Simulation summary

formula & space group & system & method & remark & result \\
\hline
a-InGaZnO (In:Ga:Zn = 2:2:1) & - & 98 O atoms, quenched, defect-free, sample ID 2 & DFT-r2SCAN & not checked against measurements; a learned potential made the glass & initial-state σ(ΔEB) of O 1s across atoms 0.36 eV; minimum initial-state ΔBE(O 1s) referenced to the average BE -1.02 eV; maximum initial-state O 1s binding-energy shift relative to the mean over these atoms 0.96 eV \\
Si-I & - & pair made of an Au substitutional and a Te substitutional (AuSi–TeSi), M_tot = 2 μ_B at q = +1, M_tot = 1 μ_B at q = 0 & DFT-HSE06 & the spin is unsure; such values missed their lab check & emission FWHM at 0 K for electron capture in charge state +1 0.11 eV; 0 K emission peak width (FWHM) for capture of a VBM hole by the 0 charge state 0.11 eV \\
alpha-Ge & - & migration of the Cl interstitial, path: the lowest for long-range travel, charge +1 & DFT-HSE06 & a rival form or path lies close; the same calculation in r2SCAN missed its lab check & lowest eigenvalue of the saddle-point elastic dipole tensor relative to the orientation-averaged ground state (positive for lattice expansion) -2.3 eV; middle eigenvalue of ΔP = P_saddle − ⟨P_ground state⟩, with ⟨ ⟩ the average over orientations (positive for lattice expansion) -2.3 eV; maximum eigenvalue of the elastic dipole difference P_saddle − ⟨Pgs⟩, with ⟨ ⟩ the average over orientations (positive = expansive) 9.1 eV \\
gaseous FeCpCl⁻ & - & quartet, anion of: chloro(cyclopentadienyl)iron & ωB97X-D3(BJ) & - & zero-point vibrational energy 2.258 eV \\
interstitial O in a stack of orthorhombic Hf0.5Zr0.5O2 between TiN(111) electrodes with 5.6 more O per nm² & - & 7.5 Å from the electrode's outer plane at interface 1, in the orthorhombic Hf0.5Zr0.5O2, 6.3×10¹³ per cm² & DFT-r2SCAN & one site in one model; the oxide holds a little charge at the Fermi level & charge state adopted at the electrode's Fermi energy -2 e \\
zircon-type ZrSiO₄ & - & Zr-site P (PZr) & r²SCAN with HSE06 band edges & a charge may not be stable; the carriers may be the host's own; a further charge may be stable; this method missed its lab check & lowest value of q among the stable charge states -3 e \\
bare α-Al₂O₃(0001) slab & - & ordered monolayer of the carboxylic acid C9H18O2 (R-COOH → RCOO* + H*, R = octyl, H* on a surface anion), surface density 5.11 molecules per nm², 1 in each cell & BEEF-vdW on rev-vdW-DF2 geometries & not checked against measurements & SAM formation energy per molecule vs the unfunctionalized surface and gas-phase precursor (negative if exothermic) -2.38 eV \\
β-Si₃N₄(0001) termination carrying 6.0 NH₂ + 6.0 NH per nm² & - & F atom (bonded to C; 1.7 Å above the adsorbate-free surface's top heavy atom; one of 3 alike) of intact adsorbed hexafluoroacetylacetone (enol), coverage = 0.67/nm2 & PBEsol ΔSCF on r²SCAN+rVV10 geometries & not checked against measurements; at best metastable, as a reacted form is lower & F 1s CLS w.r.t. the C-bound F site of gas-phase H(hfac) (heavy-neighbour distance 1.34 Å) -2.74 eV \\
H₂S adsorbate on a dried a-SiO₂ slab with strained, exposed Si and 1.4 free OH groups/nm² & - & non-dissociative adsorption, θ = 0.69 nm⁻² & ωB97M-V//r²SCAN+rVV10 & the same calculation in r2SCAN+rVV10 missed its lab check; one small patch, and a learned potential made the glass; the surface is metastable, as it has a lower form & adsorption energy (negative if bound) -0.43 eV \\
B at the Σ5 (310)[001] symmetric tilt grain boundary in fcc Rh & - & one solute atom per 0.91 nm² & RPBE & only its sign in r2SCAN was checked against measurements & Rice-Wang embrittlement energy per solute atom, signed negative for embrittlers and positive for cohesion enhancers, solute not redistributed after cleavage 0.08 eV \\
the reaction CH3C(C)C(CH)CH2* + O* → CH3C(C)C(C)CH2* + OH* on Ru(10-15) & - & - & harmonic transition-state theory on r²SCAN+rVV10//rev-vdW-DF2 & the same calculation in rev-vdW-DF2 missed its lab check on barriers & 200 °C forward rate constant per site at unit coverages, log10(k/s⁻¹) -2.8; 300 °C forward rate constant per site at unit coverages, log10(k/s⁻¹) 0.0; 400 °C forward rate constant per site at unit coverages, log10(k/s⁻¹) 1.9; log10 of the reverse rate coefficient in s⁻¹ per surface site at 300 °C, for unit coverages of the reacting species -3.5 \\
the gas-phase dissociative ionization e⁻ + GeHI3 → GeI3⁺ + H + 2 e⁻ & - & - & B2GP-PLYP-D3(BJ)//ωB97X-D3(BJ) & not checked against measurements & reaction threshold energy from thermochemistry at 0 K 10.39 eV \\
reaction Ru(CO)₅(g) + 6 Al(C₂H₅)₃(g) → RuAl₆(s) + 9 C₂H₄(g) + 9 C₂H₆(g) + 5 CO(g) & - & - & ωB97M-V with measured sublimation enthalpies and rev-vdW-DF2's formation energy of the solid & this method missed its lab check & ΔrH(298 K) 1.10 eV \\
fluorinated monoclinic ZrO2(-111), with 18.0 F per nm² & - & etch step *ZrF4 + HCl(g) → *ZrF4-Cl + H (on 1 O) (HCl splitting its H-Cl bond), at a site with one Zr that starts bonded to O at 1.97, O at 1.99, O at 2.24, F at 2.02, F at 2.07, F at 2.16 and F at 2.36 Å, 1.33 nm² cell & r²SCAN+rVV10 & the product is barely a minimum; the surface is metastable, as it has a lower form; charges from the smooth valence density & net Bader charge on the atoms originating from the gas, with the products adsorbed 0.13 e \\
the reaction H2* → 2 H* on Mo(110) precovered with 8.0 H per nm² & - & 1.12 nm² cell & harmonic transition-state theory on RPBE//rev-vdW-DF2 & - & log10 of the reverse rate coefficient in s⁻¹ per surface site at 300 °C, for unit coverages of the reacting species 5.6; log10 of the probability of reaction per impinging gas molecule at 300 °C, provided the layer does not block it -1.0 \\
a-InGaZnO (In:Ga:Zn = 5:1:6) & - & In atom (with a share of the trapped electrons; neighbours O at 2.15, 2.17 and 2.18 Å; nearest metal Zn at 2.67 Å; 4.34 Å from the defect) at interstitial H (charge -1; as a hydroxyl; nearest metals In at 2.6 Å, In at 2.7 Å, In at 2.7 Å, Zn at 2.8 Å and Ga at 2.9 Å) & HSE06 ΔSCF on r²SCAN geometries & not checked against measurements; a learned potential made the glass; metals trap two of the electrons, and in HSE06 such forms are almost never as stable as charge +1; includes a lasting rearrangement of the glass; without the cell's charged background, about 0.2 eV higher per unit of positive charge & ΔEB(In 3d) with respect to the pristine-film In average -0.12 eV \\
Ar + Mn system (two neutral atoms in free space) & - & lowest-lying state found, measured from the free-atom dissociation limit & scalar-relativistic MP2 & not checked against measurements & interaction energy at a separation of 1.2 Å 33.07 eV; interaction energy at a separation of 1.3 Å 22.72 eV; interaction energy at a separation of 1.4 Å 16.40 eV; interaction energy at a separation of 1.5 Å 11.58 eV; interaction energy at a separation of 1.6 Å 8.302 eV; interaction energy at a separation of 1.8 Å 4.406 eV \\
Al₂SiO₅/GaN(0001) & - & O atom (bonded to 1 Si at 1.68 Å and 2 Al at 1.81 to 1.88 Å; 5.0 Å into the amorphous Al2SiO5 from the interface at the N face (000-1) of GaN) in a stack & PBEsol ΔSCF on HSE06 geometries & atoms' shifts narrowly missed their lab check; one small model of the interface & oxygen 1s binding energy minus its average over the interior of the amorphous Al₂SiO₅ layer 0.59 eV; initial-state component of the oxygen 1s chemical shift from the mean peak position inside the amorphous Al₂SiO₅ 0.61 eV; screening contribution to the O 1s binding energy shift relative to the average in the amorphous Al₂SiO₅ interior -0.02 eV \\
c-BAs & - & B-site Hf (HfB) & DFT-r2SCAN & this charge state isn't settled & Bader charge of the Hf atom in charge state +1 1.65 e; Bader charge of the Hf atom in charge state -1 1.47 e \\
Al(CH₃)F* → Al(CH₃)* + F* on Al/Rh-terminated RhAl(110) & - & - & r²SCAN+rVV10//rev-vdW-DF2 & this method puts whole depositions too far uphill & ΔE_rxn (species adsorbed separately) 0.70 eV \\
rhombohedral YOF & R-3m & W on Y's site & DFT-HSE06 & spin-orbit coupling matters here, and is left out; less sure for a partly filled d or f shell; the host's gap may be too narrow & (3+/2+) charge transition level above the VBM 2.81 eV; (3+/2+) charge transition level below the CBM 3.82 eV; (2+/+) charge transition level above the VBM 3.50 eV; (2+/+) charge transition level below the CBM 3.13 eV; (+/-) charge transition level above the VBM 5.07 eV; (+/-) charge transition level below the CBM 1.56 eV \\
outward diffusion of O at the Si-terminated tetragonal MoSi2(112) surface & - & 1.2 O atoms/nm², from its most stable site 2.15 to 4.3 Å deep to that up to 2.15 Å deep & RPBE + harmonic transition-state theory on rescaled rev-vdW-DF2 geometries and vibrations & not checked against measurements & log₁₀[k(200 °C)/s⁻¹] 10.6; log₁₀[k(300 °C)/s⁻¹] 11.1; log₁₀[k(400 °C)/s⁻¹] 11.4 \\
the gas-phase dissociative ionization e⁻ + GaF3(thf) → GaF3 + THF⁺ + 2 e⁻ & - & thf: tetrahydrofuran & B2GP-PLYP-D3(BJ)//ωB97X-D3(BJ) & not checked against measurements & reaction threshold energy from thermochemistry at 0 K 10.82 eV \\
the gas-phase reaction Ta(GeH3)Cl4 → TaCl4 + GeH3 & - & - & a collision-limit estimate on r²SCAN-D4//PBE0-D3(BJ) & not checked against measurements & log10(k∞,max/s⁻¹) at 200 °C -1.1; log10(k∞,max/s⁻¹) at 300 °C 2.2; log10(k∞,max/s⁻¹) at 400 °C 4.4 \\
gas-phase reaction SnEt4 + H2S → SnEt3(SH) + C2H6 & - & - & ωB97M(2)//PBE0-D3(BJ) & not checked against measurements; the barrier from the reactants' complex may be much higher & single-step enthalpy barrier at 298 K from separated reactants 142.6 kJ mol⁻¹ \\
monoclinic HfO₂ & P2₁/c & interstitial N (Nᵢ), charge +1, atom: N with 2 O at 1.47 to 1.52 Å and 2 Hf at 2.16 to 2.45 Å, part of the defect & HSE06 ΔSCF on r²SCAN geometries & such values missed their lab check & N 1s BE shift referenced to the nitrogen-on-oxygen defect with charge -1 5.70 eV \\
clean Al(111) & - & Mo atom (in F5Mo; bonded to 5 F, and to Al of the surface) of the adsorbed product of the step MoF6 → MoF5* + F*, coverage = 0.91/nm2 & PBEsol ΔSCF on r²SCAN+rVV10 geometries & its lab check passed, but had no case like this; its calibration, in a metal, may not carry over; the product may have lower forms; about the mean of a spin-split line; less sure for a transition metal in a compound & binding energy of the Mo 3d5/2 photoemission line (zero at the Fermi level, calibrated using one measured line) 228.82 eV \\
surface reaction MoNBr₂(ads) → MoNBr(ads) + Br(ads) on the Mo/N-terminated (001) plane of β-Mo₂N & - & - & r²SCAN+rVV10//rev-vdW-DF2 & this method puts whole depositions too far uphill & ΔE_rxn (species adsorbed separately) -0.48 eV \\
the gas-phase dissociative electron attachment e⁻ + BH(CO) → B(CO) + H⁻ & - & - & PBE0-D3(BJ)//ωB97X-D3(BJ) & not checked against measurements & reaction threshold energy from thermochemistry at 0 K 3.73 eV \\
MeOH adsorbed on fluorinated β-Ga2O3(010), with 2.9 terminal F and 8.7 bridging F per nm² & - & non-dissociative adsorption, θ = 0.73 nm⁻² & ωB97M-V//r²SCAN+rVV10 & not checked against measurements; the surface is metastable, as it has a lower form & adsorption energy (negative if bound) -1.77 eV \\
first intermediate in the aqueous cleavage of the Ge-O bond of Ge(OH)2F-OSiH3 (a cluster model of SiGe's oxide) by HF2⁻ & - & 3 further explicit waters, etchant at 1 mol/L, associative path; at this point: adduct & ωB97M-V/SMD//B3LYP-D4 & - & Wiberg bond order between the central Ge and the leaving O 0.70; q_IAO(central Ge) 1.80 e; net atomic charge of the leaving O from IAO population analysis -0.98 e \\
gas-phase dissociative ionization e⁻ + CF3CF=CHF → CF3CFCF⁺ (rearranged) + H + 2 e⁻ & - & parent molecule: (Z)-1,2,3,3,3-pentafluoropropene & r²SCAN-D4//ωB97X-D3(BJ) & - & reaction threshold energy from thermochemistry at 0 K 12.01 eV \\